According to B2GP-PLYP-D3(BJ)//ωB97X-D3(BJ), the gas-phase dissociative ionization e⁻ + Si2H5(NiPr2) → SiH3SiH2N(CH(CH3)2)CHCH3⁺ + CH3 + 2 e⁻ (parent molecule: (diisopropylamino)disilane) (remark: not checked against measurements) has an Eth (thermochemical, 0 K) of 8.31 eV. According to r2SCAN-D4//ωB97X-D3(BJ), dissociative ionization of gaseous SbClBr2 into SbBr2 + Cl⁺ + 2 e⁻ by electron impact (remark: not checked against measurements) has an Eth (thermochemical, 0 K) of 16.34 eV. According to B2GP-PLYP-D3(BJ)//ωB97X-D3(BJ), the Hf(OH)⁺ + Cl + 2e⁻ channel in electron ionization of gaseous HfCl(OH) (remark: not checked against measurements; the spin-orbit correction may lower a closed shell slightly too much) has an Eth (thermochemical, 0 K) of 11.68 eV. According to ωB97M-V//ωB97X-D3(BJ), the gas-phase ion-pair formation e⁻ + MgEt(OH) → MgEt⁺ + OH⁻ + e⁻ (remark: not checked against measurements) has an Eth (thermochemical, 0 K) of 9.41 eV. According to r2SCAN-D4//ωB97X-D3(BJ), the gas-phase dissociative ionization e⁻ + ZrCl4(SMe2) → ZrCl3(SMe2) + Cl⁺ + 2 e⁻ (remark: not checked against measurements) has an Eth (thermochemical, 0 K) of 17.77 eV. According to CCSD(T)//ωB97X-D3(BJ), F⁻ production by DEA to gas-phase CF3CH2I with CH2ICF2 as the neutral fragment (parent molecule: 1,1,1-trifluoro-2-iodoethane) (remark: not checked against measurements) has an Eth (thermochemical, 0 K) of 1.88 eV. At the B2GP-PLYP-D3(BJ)//ωB97X-D3(BJ) level, the gas-phase DEA channel Si(SiH3)F3 + e⁻ → SiF3 + SiH3⁻ (remark: not checked against measurements) shows an Eth (thermochemical, 0 K) of 2.25 eV. According to r2SCAN-D4//ωB97X-D3(BJ), the gas-phase ion-pair dissociation e⁻ + GeF4(NH3) → GeF3(NH3)⁺ + F⁻ + e⁻ (remark: not checked against measurements) has an Eth (thermochemical, 0 K) of 9.04 eV. According to CCSD(T)//ωB97X-D3(BJ), the gas-phase ion-pair formation e⁻ + CF3COOH → CF2C(O)OH⁺ + F⁻ + e⁻ (parent molecule: trifluoroacetic acid) (remark: not checked against measurements) has an Eth (thermochemical, 0 K) of 10.62 eV. According to CCSD(T)//ωB97X-D3(BJ), the fragmentation of an isolated SiCl2(NH3) molecule into SiCl2⁻ and NH3 upon electron attachment (remark: not checked against measurements) has an Eth (thermochemical, 0 K) of -0.33 eV. According to r2SCAN-D4//ωB97X-D3(BJ), the gas-phase dissociative electron attachment e⁻ + ZnMe(CH2Ph) → Zn(CH2Ph) + CH3⁻ (remark: not checked against measurements) has an Eth (thermochemical, 0 K) of 2.94 eV. According to PBE0-D3(BJ)//ωB97X-D3(BJ), the gas-phase dissociative electron attachment e⁻ + BHI → BH⁻ + I (remark: not checked against measurements) has an Eth (thermochemical, 0 K) of 2.82 eV. At the ωB97M-V//ωB97X-D3(BJ) level, H⁻ production by DEA to gas-phase H3PO3 with PO(OH)2 as the neutral fragment (parent molecule: phosphonic acid) (remark: not checked against measurements) shows an Eth (thermochemical, 0 K) of 3.17 eV. At the B2GP-PLYP-D3(BJ)//ωB97X-D3(BJ) level, the gas-phase dissociative ionization e⁻ + ZrCp(OH)3 → ZrCp(OH)2⁺ + OH + 2 e⁻ (remark: not checked against measurements) shows an Eth (thermochemical, 0 K) of 10.97 eV. According to ωB97M-V//ωB97X-D3(BJ), the gas-phase dissociative ionization e⁻ + MoO2(NMe2)2 → MoO(NMe2)2 + O⁺ + 2 e⁻ (remark: not checked against measurements) has an Eth (thermochemical, 0 K) of 20.26 eV. At the PBE0-D3(BJ)//ωB97X-D3(BJ) level, the gas-phase dissociative ionization e⁻ + ZrCl3(NHMe) → ZrCl2(NHMe)⁺ + Cl + 2 e⁻ (remark: not checked against measurements) shows an Eth (thermochemical, 0 K) of 11.86 eV. At the r2SCAN-D4//ωB97X-D3(BJ) level, the gas-phase dissociative electron attachment e⁻ + TaO(NH2) → Ta(NH2) + O⁻ (remark: not checked against measurements) shows an Eth (thermochemical, 0 K) of 6.66 eV. At the PBE0-D3(BJ)//ωB97X-D3(BJ) level, the gas-phase dissociative ionization e⁻ + TiHCl → TiCl⁺ + H + 2 e⁻ (remark: not checked against measurements) shows an Eth (thermochemical, 0 K) of 9.70 eV. At the r2SCAN-D4//ωB97X-D3(BJ) level, the reaction SiF(OH)2(g) + e⁻ → SiF(OH)⁺(g) + OH⁻(g) + e⁻ (remark: not checked against measurements) shows an Eth (thermochemical, 0 K) of 11.56 eV. According to r2SCAN-D4//ωB97X-D3(BJ), the gas-phase ion-pair dissociation e⁻ + ZrHCl2 → ZrCl2⁺ + H⁻ + e⁻ (remark: not checked against measurements) has an Eth (thermochemical, 0 K) of 9.52 eV. According to CCSD(T)//ωB97X-D3(BJ), the gas-phase dissociative ionization e⁻ + Mo(O)MeCl → Mo(O)Me + Cl⁺ + 2 e⁻ (remark: not checked against measurements; some of this molecule's thresholds have a large triples correction) has an Eth (thermochemical, 0 K) of 17.55 eV. At the r2SCAN-D4//ωB97X-D3(BJ) level, the gas-phase dissociative electron attachment e⁻ + HfCp(OH)2 → Hf(OH)2⁻ + Cp (remark: not checked against measurements) shows an Eth (thermochemical, 0 K) of 4.09 eV. According to r2SCAN-D4//ωB97X-D3(BJ), the gas-phase dissociative ionization e⁻ + ZrCl(OH) → Zr(OH)⁺ + Cl + 2 e⁻ (remark: not checked against measurements; a ground state's spin is unsure) has an Eth (thermochemical, 0 K) of 11.42 eV. At the ωB97M-V//ωB97X-D3(BJ) level, the gas-phase DEA channel MoO(OH) + e⁻ → MoO + OH⁻ (remark: not checked against measurements) shows an Eth (thermochemical, 0 K) of 3.25 eV.